DFT results

Compound	Symmetry	Case	Functional	Remark	Result	experimental value
Al6As5Sb	Pm	-	DFT-PBEsol	-	formation enthalpy -0.36 eV/atom	-
Al₃NbMo₄	P4/mmm	ε_biax = -0.5% in the (100) plane	DFT (LDA)	-	density of states N(E) averaged over approximately EF ± 0.2 eV 0.589 states/eV per atom	-
Mg₃Y₄Ga	P4/mmm	-	DFT-r2SCAN	-	formation enthalpy -0.27 eV/atom	-
Ba₄Ta₂O₉	P6₃/m	at 12 GPa	LC-ωPBE	-	calculated VBM–CBM gap 11.25 eV	-
Na₂InBO₄	I-4	-	DFT (LDA)	-	formation enthalpy -2.10 eV/atom	-
MgLuCu₂	Fm-3m	-	WC	-	formation enthalpy -0.19 eV/atom	-
AgAuZnGeTe₄	I-4	-	PET-OMAD-S (machine-learned potential)	-	lowest Γ-point phonon frequency excluding acoustic modes (imaginary reported as negative) 24.97 1/cm	-
C₁₄H₁₄N₄O₆	P-1	at 2 GPa	DD-RSH-CAM	-	calculated VBM–CBM gap 5.47 eV	-
MgCd2Sn2Se5	R-3m	R-3m order with 40% unlike pairs	PET-OMAD-S (machine-learned potential)	-	total energy with respect to the R3m configuration with 20% unlike-atom pairs -0.352 meV/atom	-
Cr₅Al₂CN₂	R-3m	spin-restricted	DFT (LDA)	-	calculated VBM–CBM gap 0.00 eV	-
In₃Ga₅Se₅S₃	P3m1	-	HSE06+D3(BJ)	-	calculated VBM–CBM gap 1.67 eV	-
MnAgCuAl	F-43m	-1% biaxial strain in the (001) plane	MACE-MPA-0 (machine-learned potential)	-	average volume per atom 14.8 Å³ per atom	-
Sr4MgZnSb4	Cm	+1.5% biaxial strain in the (001) plane	DFT-r2SCAN	-	longest Sb–X distance (X = first-shell neighbor) 3.495 angstrom; strain perpendicular to the (001) plane -1.868 %	-
NiS2	P63mc	-3.6% uniaxial strain along [11-20]	HISS	-	calculated VBM–CBM gap 0.00 eV	unstrained NiS2 (Pa-3): band gap = 0.27 eV
La₂Pt₃In₃	Amm2	-	DFT (LDA)	-	average volume per atom 22.0 Å³ per atom	-
PuNi3	Pm-3m	-	r2SCAN+SOC	doubtful	total magnetic moment per atom 1.05 μB/atom	-
Ti2Nb4Mo8AlAg	C2/m	+1.6% uniaxial strain along [100], other dimensions held	DFT-PBEsol	-	density of states N(E) averaged over approximately EF ± 0.4 eV 0.991 states/eV per atom; energy relative to the unstrained structure 3.904 meV/atom; uniaxial stress σ (positive in tension) 4.879 GPa	-
LaY2RhPd2Si3	Amm2	-	MACE-MPA-0 (machine-learned potential)	-	lowest Γ-point phonon frequency excluding acoustic modes (imaginary reported as negative) 77.07 1/cm	-
tetragonal perovskite SrSnO₃	-	at 6 GPa	DFT (LDA)	-	absorption edge at α = 10 μm⁻¹ 3.934 eV; reflectance R at λ = 589 nm 13.19 %; real part of the complex refractive index at 589 nm 2.140; extinction coefficient k at 589 nm 0.000; real part of the complex refractive index at 193 nm 2.644; extinction coefficient k at 193 nm 0.535	-
CoPtAl₂	P2₁	-	WC	-	total magnetic moment per atom 0.13 μB/atom	-
TaWIr₆	P-6m2	-	BEEF-vdW	-	density of states N(E) averaged over approximately EF ± 0.2 eV 0.509 states/eV per atom	-
Ga3Te2Se2	C2/m	-	DFT-HSE06	-	formation enthalpy -0.34 eV/atom	-
MnPdPtO₆	P-31c	ferromagnetic (0001) planes stacked antiferromagnetically	DFT-PBEsol	-	total magnetic moment per atom 0.00 μB/atom	-
SnGeS₂Se₂	Cm	-	HSE06+D3	-	a-axis lattice constant 13.80 angstrom; lattice constant b 3.613 angstrom; c-axis length 6.266 angstrom; mass density 4.916 g/cc; average nearest-neighbor distance ⟨dNN⟩ 2.492 angstrom; interaxial angle β in the conventional cell 116.6 deg	-